Computed values

PBEsol+D3(BJ) gives a two-dimensional (2D) nanosheet of CdHgPCl (space group #160) (3 layers) (remark: doubtful: the k-mesh, or the interpolation on it, may be too coarse) a work function of 4.5 eV. GGA-PBEsol gives Zn₅S₃Te₂ (space group #5) a volume of 22 Å³/atom. rev-vdW-DF2 predicts that AgCrP₂Se₆ (space group #5) has a net moment of 0.3 μB/atom. HSE predicts that neutral V_Mg in dolomite (CaMgC₂O₆) (40-atom cell) has a calculated widest gap near the Fermi level of 6.481 eV, a calculated gap between filled and empty levels of 0.061 eV, a net spin moment of the cell of 2 μB and a largest spin moment on one atom of 0.175 μB.